Computed values

formula  case  theory  remark  initial-state Zn 1s binding-energy shift (relative to its element's mean in the defect-free film) [eV]  initial-state Zn 1s binding-energy shift (relative to the same atom without the defect) [eV]
low-density amorphous InGaZnO4 (5.24 g/cm³)  Zn atom (bonded to 4 O; 2.94 Å from the defect) at an O vacancy holding one H (charge +1; as H on metal; the missing O was bonded to 1 In, 1 Ga and 1 Zn; nearest metals Ga at 1.6 Å, Zn at 2.1 Å, In at 2.5 Å, Zn at 3.0 Å and In at 3.6 Å)  r2SCAN  not checked against measurements; a learned potential made the glass; without the cell's charged background, about 0.2 eV higher per unit of positive charge; with the core hole its sign may differ  0.38  -0.02